DFT results

GaInNi12MoV in I4mm by GGA-PBEsol -> volume 11.4 Å³/atom
Al9NiTi2Pt3 in R3 by LDA -> volume 16.1 Å³/atom
Cu4Au in I4/m by r²SCAN -> volume 12.7 Å³/atom
NiPtCo4 in P6/mmm by r²SCAN -> volume 11.8 Å³/atom